Computed values

formula	space group	system	theory	remark	result
sinoite (Si₂N₂O)	-	Co_Si center, charge -2, spin 3/2, about C1 symmetry, nucleus: Si with 1 O at 1.64 Å and 3 N at 1.64 to 1.74 Å, 2.98 Å from the atom with the most spin	HSE	the isotropic part lacks core polarization	principal ²⁹Si hyperfine value (smallest in size) -0.20 MHz; principal ²⁹Si hyperfine value (middle in size) -0.66 MHz; principal ²⁹Si hyperfine value (largest in size) -1.96 MHz
RhCl(PF₃)₂(a) → RhCl(PF₃)(a) + PF₃(a) on oxygen-precovered rhodium (111) at 5.1 O nm⁻²	-	cell cross-section 1.57 nm^2	rev-vdW-DF2	this method missed its lab check on clean surfaces' barriers; the barrier may be too high, as the path starts above the reactants' lowest state	activation barrier from the adsorbed reactant 0.64 eV; energy of the transition state relative to the gas-phase reactant -2.01 eV; energy of the transition state less that on the clean surface, both relative to the gas 1.19 eV
H-occupied O vacancy in amorphous In-Hf oxide with In:Hf = 5:1	-	sample of 10 electron-trapping sites, Fermi energy at the conduction band edge	r²SCAN	a learned potential made the glass; not checked against measurements	share of sites whose stable charge is +1 100 %
α-quartz SiO₂(10-10) bearing 7.6 vicinal Si-OH per nm²	-	surface O atom (bonded to H and Si, and to Al of the adsorbate; donating an H bond to O; level with the adsorbate-free surface's top heavy atom) beside the adsorbed product of the step O-H* + AlMe3 → O-AlMe2* + CH4, adsorbed at a surface density of 0.76 × 10¹⁴ per cm²	PBEsol ΔSCF on r2SCAN+rVV10 geometries	its lab check passed, but had no case like this; the product may have lower forms	core-level O 1s binding energy (from the vacuum level of the adsorbate-free surface, calibrated to one measured line) 539.15 eV; core-level O 1s binding-energy shift (relative to the substrate's own line) 1.07 eV
MoN	Pnma	V_N–B complex, B with 6 Mo neighbors, incl. vacancy formation, μ_B from α-B, μ_N from elemental N	r²SCAN	not checked against measurements; the defect's cell may have distorted, which slightly raises its energy	solution energy (without zero-point energy) 1.19 eV
reaction Cu(P(CH3)3)(acac)* + O* → Cu(P(CH3)3)* + CH3C(O)2CHC(CH3)O* on Cu(111)	-	acac: acetylacetonate	harmonic transition-state theory on rev-vdW-DF2	this method missed its lab check on barriers; the saddle is only one stage's, and another may be higher; DFT didn't follow the whole path	log10 of the forward rate constant in s⁻¹ (200 °C, per site at unit coverages) 2.8; log10 of the forward rate constant in s⁻¹ (300 °C, per site at unit coverages) 4.2; log10 of the forward rate constant in s⁻¹ (400 °C, per site at unit coverages) 5.2; log10 of the backward rate constant in s⁻¹ (300 °C, per site at unit coverages) 11.2
gas-phase protolysis Si(CH3)(N(CH3)2)(NH2)2 + NH3 → Si(N(CH3)2)(NH2)3 + CH4	-	-	ωB97X-D3(BJ)	-	reaction entropy at 298 K and 1 bar -19.8 J/(mol K); zero-point contribution to the reaction enthalpy 1.3 kJ/mol
2H-MoS₂	P6₃/mmc	N_S center, M_tot = 1 μ_B at q = 0, M_tot = 0 μ_B at q = -1	DD-r2SCAN	such values missed their lab check	emission width at 0 K (electron capture at charge 0) 0.06 eV; emission width at 0 K (hole capture at charge -1) 0.06 eV
NH-decorated O vacancy near the interface of monoclinic HfO₂(001) on an amorphous SiO₂ layer	-	in the amorphous SiO₂, 2.0 Å away from interface 1	HSE	one site in one model; shallow levels aren't counted; includes a wider rearrangement of the stack; a more oxidized form may be more stable	stable charge with the Fermi level at the VBM of monoclinic HfO2 4 e; stable charge with the Fermi level at the CBM of monoclinic HfO2 0.00 e
ordered GeSe₀.₂₅S₀.₇₅	P-1	Niᵢ center, chemically ordered alloy	r2SCAN+rVV10 with HSE06 band edges	a lower state may be missing	zero phonon line (hole capture at charge -2) 1.04 eV; relaxation energy (hole capture at charge -2) 0.27 eV; emission width at 300 K (hole capture at charge -2) 0.29 eV
zinc-blende InP	-	Cu_In center	DD-RSH-CAM	a charge may not be stable; this method missed its lab check on levels	emission width at 300 K (hole capture at charge -2) 0.24 eV
C	Fd-3m	O_C–Ge_C, q = +1, S = 1/2, approximate Cs symmetry	HSE	-	net spin on all the C atoms 0.90 electrons; net spin on all the Ge atoms 0.01 electrons; net spin on all the O atoms 0.09 electrons
P on Si's site near the interface of Si4O5N2 on Si(001)	-	1.6 Å into the amorphous Si4O5N2 from interface 2, at a site bonded to 1 N + 3 O	HISS	one site in one model; includes a wider rearrangement of the stack; the same calculation in HSE06 missed its lab check	effective correlation energy U (charge 0) -0.07 eV
amorphous In-Ga-Zn oxide (In:Ga:Zn = 3:2:1)	-	O atom (bonded to 1 In, 1 Ga and 1 Zn at 1.83 to 2.03 Å), defect-free, quenched sample 7	LAK on r2SCAN geometries	such values missed their lab check; a learned potential made the glass	quadrupole coupling C_Q of ¹⁷O 4.98 MHz
shorted Hf₀.₅Zr₀.₅O₂ FeCAP (Pca21 phase, (001) orientation) with RuAl(110) on both sides	-	8 cation planes thick, ordered alloy, CsCl-type RuAl strained to fit the film, abrupt single-domain model, polarization counted from cubic fluorite, with 1/2 N added for each outermost cation at its top interface, polarized away from the top interface, planes counted from the interface that the polarization points away from	r2SCAN+rVV10	not checked against measurements	out-of-plane polar cation-anion offset in cation plane 2 0.27 Å; out-of-plane polar cation-anion offset in cation plane 3 0.28 Å; out-of-plane polar cation-anion offset in cation plane 4 0.28 Å; out-of-plane polar cation-anion offset in cation plane 5 0.29 Å; out-of-plane polar cation-anion offset in cation plane 6 0.29 Å; out-of-plane polar cation-anion offset in cation plane 7 0.30 Å
amorphous Ga-Zn oxide (Ga:Zn = 1:2)	-	O atom (neighbours Zn at 1.81 Å (which has 3 O), Ga at 1.86 Å (4 O), Zn at 1.99 Å (4 O); 2.44 Å from the defect) at an O vacancy (charge +2; the missing O was bonded to 1 Ga and 3 Zn; nearest metals Ga at 2.1 Å, Zn at 2.4 Å, Zn at 2.4 Å, Zn at 2.6 Å and Zn at 3.3 Å)	LAK with a full core hole on r2SCAN geometries	such values missed their lab check; a learned potential made the glass; includes a lasting rearrangement of the glass	shift of the onset of the O K-edge absorption (relative to the same atom without the defect) -1.01 eV; shift of the centroid of the O K-edge absorption (relative to the same atom without the defect) -0.12 eV